Simulation summary

Within RPBE on r2SCAN geometries, P substituting for Au at the unstable stacking fault for 1/6[11-2] slip on (111) in Au in No. 225 (remark: not checked against measurements; a lower structure may be missing) is found to have a ΔE_seg (site adjacent to the fault plane, nearest position, negative = segregation favored) of -0.082 eV.